{"formula": "Hf2PbC", "sg": "P63/mmc", "case": "-1.5% biaxial strain in the (0001) plane", "xc": "PET-MAD-S 1.6 (machine-learned potential)", "cell volume per atom [A^3/atom]": 17}